Simulation summary

Calculations on an O atom (bonded to 2 In, 1 Ga and 1 Zn; 2.64 Å from the defect) at an O vacancy holding one H (charge +1; as H on metal; the missing O was bonded to 2 In and 1 Zn; nearest metals In at 1.9 Å, Zn at 2.3 Å, In at 2.6 Å, Ga at 2.9 Å and Ga at 3.3 Å) in non-crystalline In–Ga–Zn oxide with [In]:[Ga]:[Zn] = 3:2:1 with HSE06 on r2SCAN geometries (remark: such values missed their lab check; a learned potential made the glass; includes a lasting rearrangement of the glass) yield a quadrupole coupling C_Q of ¹⁷O of -3.78 MHz.
With r2SCAN+rVV10, we obtain for the reaction O-[C2H6ClSi]* + MoCl5 → O-MoCl4* + [C2H6ClSi]Cl at a full inhibitor layer of dichlorodimethylsilane (bound by SiMe2Cl2 + H* → SiC2H6Cl* + HCl; 3.6 per nm²), less one molecule per cell, on amorphous Al2O3 with 7.2×10¹⁴ OH/cm² (in-plane cell area 1.11 nm²) (remark: not checked against measurements; an unconfirmed saddle; one patch of a glass that a learned potential made; the slab has a lower form) a transition-state energy (relative to the separated reactants) of 0.67 eV and an activation barrier (from the adsorbed state) of 1.32 eV.
Calculations on an atomic O adsorbate on the (111)-oriented surface of Ni (Fm-3m) (step adsorption of O on unreconstructed Ni(557), A steps ({100} microfacets), 12.0 Å wide terraces, 1 O per 7.3 Å of step, binding to 1 Ni in the edge row) with PBEsol yield a magnetic moment of O of 0.5 μB.
With LAK on r2SCAN geometries, we obtain for an O atom (bonded to 1 In, 2 Ga and 1 Zn at 2.00 to 2.13 Å) in non-crystalline In–Ga–Zn oxide with [In]:[Ga]:[Zn] = 4:2:3 (quenched sample no. 4, free of defects) (remark: such values missed their lab check; a learned potential made the glass) a quadrupole coupling C_Q of ¹⁷O of 1.00 MHz.
Calculations on a C atom (bonded to 3 H and C; 2.2 Å above the adsorbate-free surface's top heavy atom) of intact adsorbed iPrOH on dried amorphous SiO2, with strained, exposed Si and 1.4 free OH per nm² (coverage 0.69 per nm²) with r2SCAN ΔSCF on r2SCAN+rVV10 geometries (remark: its lab check passed, but had no case like this; one small patch, and a learned potential made the glass; the surface is metastable, as it has a lower form; at best metastable, as a reacted form is lower) yield a core-level C 1s binding energy (from the vacuum level of the adsorbate-free surface, calibrated to one measured line) of 291.97 eV.
Calculations on acetic acid adsorbed on fluorinated monoclinic ZrO2(-111), with 18.0 F per nm² (molecular adsorbate, areal density 0.75 nm⁻²) with r2SCAN+rVV10 (remark: the surface is metastable, as it has a lower form; a bond of the surface opens) yield a deformation energy of the surface of 0.75 eV, a deformation energy of the adsorbate of 0.17 eV, an interaction energy of the deformed adsorbate and surface of -2.36 eV and a nonlocal dispersion term of the adsorption energy of -0.28 eV.
Calculations on one Ne atom in amorphous HfSiO4 network (guest in the most stable position of one cell, its centre 3.21 Å from the nearest atom of the empty glass, nearest guest–host pair Ne–O at 3.21 Å) with r2SCAN on r2SCAN+rVV10 geometries (remark: not checked against measurements; a learned potential made the glass) yield a solution energy (from the free gas, negative if bound) of -0.07 eV.
Calculations on the gas-phase protolysis Rh(C2H4)2(acac) + HCl → Rh(C2H4)2Cl + Hacac (Hacac: acetylacetone (enol), acac: acetylacetonate) with transition-state theory with Eckart tunneling on ωB97M-V//ωB97X-D3(BJ) (remark: this method missed its lab check on rates) yield a log10 of the reaction probability per collision (100 °C, high-pressure limit) of -7.4, a log10 of the reaction probability per collision (200 °C, high-pressure limit) of -6.6, a log10 of the reaction probability per collision (300 °C, high-pressure limit) of -6.1 and a log10 of the reaction probability per collision (400 °C, high-pressure limit) of -5.8.
Calculations on a surface Ti atom (bonded to 5 O, and to O of the adsorbate; 0.7 Å below the adsorbate-free surface's top heavy atom) beside the adsorbed product of the step MoO2Cl2 → MoO2Cl* + Cl* on clean anatase TiO2(101) surface (surface coverage 0.86 nm⁻²) with r2SCAN on r2SCAN+rVV10 geometries (remark: the product may have lower forms) yield a Bader charge of Ti (ground state) of 2.31 e and a Bader charge of Ti (with the core hole, counting its charge) of 2.11 e.
With HSE06, we obtain for polar orthorhombic (Pca21) Hf0.5Zr0.5O2 with N on 1.56% of the anion sites and F on 1.56% of the anion sites (zero stress, one Hf16Zr16O62NF special quasirandom structure (SQS)) (remark: not checked against measurements) a lattice constant a of 5.257 Å, a lattice constant b of 5.050 Å and a lattice constant c of 5.080 Å.
With RPBE//rev-vdW-DF2, we obtain for the SiH2Cl adsorbate on Mo(321) (remark: the same calculation in rev-vdW-DF2 missed its lab check; some starts fell apart, so it may be short-lived) a formation energy (against SiH4(g), HCl(g) and H2(g)) of -2.70 eV.
With ωB97X-D3(BJ), we obtain for gaseous Ir(C2H4)2(SiH3) a dipole moment of 2.08 D.
Calculations on H on O's site in a stack of monoclinic HfO2(010) between Mo(110) electrodes (1.8 Å from the electrode's outer plane at interface 1, at a site bonded to 2 Hf + 2 Mo, 9.4×10¹³ per cm²) with LAK (remark: one site in one model; the defect moves or rebonds away from this site) yield a number of Bader electrons that the electrode gains from the defect of 0.51 and a Bader charge of the H atom of -0.66 e.
With r2SCAN+rVV10, we obtain for TiI4/RuAl(110), clean surface (molecular adsorbate, areal density 1.00 nm⁻²) (remark: partly dissociated, with a bond stretched by over 18%; at best metastable, as a reacted form is lower in r2SCAN+rVV10) a shortest bond from adsorbate Ti to surface Ru of 2.38 Å, a shortest bond from adsorbate Ti to surface Al of 2.63 Å, a shortest bond from adsorbate I to surface Ru of 2.67 Å and a largest change in I-Ti bond length on adsorption of 0.484 Å.
With transition-state theory on r2SCAN+rVV10, we obtain for the reaction Ge2H6(g) → GeH3* + GeH3* (dissociative adsorption) at neighbouring atoms of two dimers in one row (bare Si and bare Si) on otherwise H-saturated Si(001)(2×1) (in-plane supercell area 2.36 nm²) (remark: this method missed its lab check on barriers; a lower path may exist) a log10 of the rate of crossing the barrier in s⁻¹ (from the gas at 1 Torr, per free site, 400 °C) of 0.3, a log10 of the rate of crossing the barrier in s⁻¹ (from the gas at 1 Torr, per free site, 600 °C) of 0.6, a log10 of the rate of crossing the barrier in s⁻¹ (from the gas at 1 Torr, per free site, 800 °C) of 0.8, a log10 of the rate of crossing the barrier in s⁻¹ (from the gas at 1 Torr, per free site, 1000 °C) of 1.0, a log10 of the rate constant of crossing the barrier in s⁻¹ (from the adsorbed state, 400 °C) of 8.1 and a log10 of the rate constant of crossing the barrier in s⁻¹ (from the adsorbed state, 600 °C) of 9.0.
With B3LYP-D4/C-PCM, we obtain for intermediate 1 in the scission of the Si-Ge bond of SiGe (cluster model SiH2F-GeH3) by the HF2⁻ anion in an aqueous medium (3 further explicit waters, etchant at 1 mol/L, associative path; at this point: adduct) a Si-Ge distance (bond to the leaving group) of 2.400 Å.
With PBEsol + defect scattering theory, we obtain for Pd_Si in Pd2Si (palladium silicide) (P-62m) (Si 2c site) (remark: not checked against measurements; the crystal distorts easily, so it may depend on the cell; may not be converged with the cell's size; a host atom left its site as it relaxed; may depend on the cell's size) a residual resistivity in the dilute limit (averaged over directions) of 58.1 μΩ cm per at.%.
With CCSD(T)//ωB97X-D3(BJ), we obtain for the gas-phase dissociative ionization e⁻ + CF3C≡CF → C3F3 + F⁺ + 2 e⁻ (parent molecule: tetrafluoropropyne) a thermochemical threshold energy at 0 K of 22.34 eV.
Calculations on the reaction Si-CH3 + HF → Si-F + CH4 of one molecule with one Si-CH3 bond in hydrogenated amorphous silicon carbonitride (SiCN:H) with 39% H (modelled as Si36N22C28H54) (at one 1.86 Å bond picked for a low transition state, with the attacked Si bonded to 2 N and 2 C, and the leaving C to 3 H and 1 Si at angles of 110°, 111° and 112° to the bond, in the product) with r2SCAN+rVV10 (remark: the glass is a bond-switching model) yield a distance from the attacked Si to the molecule's F of 1.61 Å.
Calculations on the HF2⁻-induced splitting of the Si–Si linkage in Si(SiH3)(OH)2-SiH3 (a molecular model of silicon) in water with NH4⁺ present (associative reaction path, 1 M etchant as a preformed complex, 3 added explicit waters) with LC-ωPBE-D3(BJ)/SMD//B3LYP-D4 (remark: this method missed its lab check) yield a Gibbs energy of the reactant complex relative to the separated reactants (25 °C) of 10.9 kJ/mol, a Gibbs energy of the first transition state relative to the separated reactants (Si-F forms, 25 °C) of 49.9 kJ/mol, a Gibbs energy of the intermediate relative to the separated reactants (adduct, 25 °C) of 35.7 kJ/mol, a Gibbs energy of the second transition state relative to the separated reactants (Si-Si breaks and H transfer, 25 °C) of 74.6 kJ/mol and a Gibbs energy of the product complex relative to the separated reactants (25 °C) of -96.7 kJ/mol.
Calculations on the reaction Fe* + PMe3(g) → Fe(PMe3)* at a top Fe atom (originally bonded to 5 Cl) on (10-14) surface of FeCl2 (1.50 nm² slab cell) with r2SCAN+rVV10 (remark: not checked against measurements) yield a reaction energy of the ligand's uptake of -1.35 eV.
Calculations on the gas-phase dissociation ZrMe3 → ZrMe2 + CH3 with r2SCAN-D4//ωB97X-D3(BJ) (remark: not checked against measurements; a ground state's spin is unsure) yield a bond dissociation energy at 0 K of 2.98 eV.
Calculations on lanthanum-doped GaN, hexagonal BN-like polymorph with planarity enforced, 16.7% cation-site doping (epitaxial constraint: wurtzite-phase (0001), biaxial strain +3%, single quasirandom configuration, Ga40La8N48) with r2SCAN+rVV10 (remark: not checked against measurements) yield a lattice constant a of 3.412 Å and a lattice constant c of 5.101 Å.
Calculations on electron-attachment-induced dissociation of gaseous OsS into Os⁻ and a neutral sulfur atom with PBE0-D3(BJ)//ωB97X-D3(BJ) (remark: not checked against measurements; includes a large, rough spin-orbit shift) yield a thermochemical threshold energy at 0 K of 3.15 eV.
With r2SCAN, we obtain for a Ga atom (bonded to 4 O; 3.92 Å from the defect) at an O vacancy holding one H (charge -1; as H on metal; the missing O was bonded to 2 Ga and 2 Zn; nearest metals Zn at 1.9 Å, Ga at 2.1 Å, Ga at 2.1 Å, Zn at 2.2 Å and Zn at 3.2 Å) in amorphous GaZnO_x (Ga/Zn = 1/1) (remark: such values missed their lab check; a learned potential made the glass; metals trap two of the electrons, and in HSE06 such forms are almost never as stable as charge +1) a quadrupole coupling C_Q of ⁷¹Ga of 14.8 MHz and a field-gradient asymmetry η of 0.59.
With r2SCAN+rVV10, we obtain for the reaction Ta(NMe2)5 → C10H29N5Ta* + H* (by C-H scission; Ta(NMe2)5 = pentakis(dimethylamido)tantalum) at a full inhibitor layer of bis(dimethylamino)dimethylsilane (bound by SiMe2(NMe2)2 → SiC6H17N2* + ½ H2; 1.9 per nm²) on clean Ru(0001) (in-plane cell area 1.57 nm²) (remark: not checked against measurements; an unconfirmed saddle; the inhibitors move aside, over an unknown barrier) a transition-state energy (relative to the separated reactants) of 1.10 eV, an activation barrier (from the adsorbed state) of 1.82 eV and a shift of the transition-state energy by the inhibitor (inhibited less uninhibited surface, each at its best site) of 3.24 eV.
Calculations on the aqueous cleavage of the Si-O bond of Si(OH)3-OSiF3 (a cluster model of SiO2) by HF with H3O⁺ (3 further explicit waters, etchant at 1 mol/L, its parts already together, associative path) with ωB97M-V/C-PCM//B3LYP-D4 (remark: this method missed its lab check) yield a Gibbs energy of the reactant complex relative to the separated reactants (25 °C) of 35.4 kJ/mol, a Gibbs energy of the first transition state relative to the separated reactants (Si-F forms and H transfer, 25 °C) of 57.7 kJ/mol, a Gibbs energy of the intermediate relative to the separated reactants (adduct, 25 °C) of 30.6 kJ/mol, a Gibbs energy of the second transition state relative to the separated reactants (Si-O breaks and H transfer, 25 °C) of 41.3 kJ/mol and a Gibbs energy of the product complex relative to the separated reactants (25 °C) of 21.1 kJ/mol.
Calculations on P_i in wurtzite AlN (P63mc) with HSE06 (remark: a lower state may be missing; this method missed its lab check) yield a highest stable charge of 5 e and a lowest stable charge of -1 e.
Calculations on a freestanding Hf0.5Zr0.5O2 membrane with (-101) faces and 5 cation layers, derived from the monoclinic P21/c polymorph (alternating Hf/Zr atomic layers, clean surfaces) with r2SCAN+rVV10 (remark: not checked against measurements) yield a surface energy (mean of both faces) of 1.76 J/m2, an energy relative to the bulk monoclinic (P21/c) phase of 768.4 meV per cation and a magnitude of the difference between its faces' vacuum levels of 0.05 eV.
With HSE06, we obtain for Hg on Hf's site in monoclinic HfO2 (P21/c) (in its lowest form at each charge) (remark: not checked against measurements) a relaxation volume (charge -2, Fermi level at the valence band top) of 10.4 Å³, a relaxation volume (charge -2, Fermi level at the conduction band bottom) of 10.3 Å³, a slope of the formation energy with tensile biaxial strain in the (001) plane (charge -2, Fermi level at the valence band top) of -249 meV/% and a slope of the formation energy with tensile strain under uniaxial stress along [100] (charge -2, Fermi level at the valence band top) of -127 meV/%.
Calculations on F on O's site in a stack of amorphous HfO2 and amorphous SiO2 between TiN(001) electrodes with 1.7 more O per nm² (2.1 Å from the outermost electrode plane at interface 1 (with a-HfO2), site bonded to 2 Hf and 1 Ti, 8.6×10¹³ cm⁻²) with HSE06 (remark: one site in one model; not checked against measurements) yield a formation energy at the electrode's Fermi level (against F2 molecules and O2 molecules) of 0.38 eV.
With PBEsol, we obtain for wurtzite AlN co-doped with Mg (8.33% of cation sites) and Ti (8.33% of cation sites) ((0001)-oriented film at -3% biaxial strain, single Al40Mg4Ti4N48 special quasirandom structure) (remark: not checked against measurements) a lattice constant a of 3.061 Å and a lattice constant c of 5.093 Å.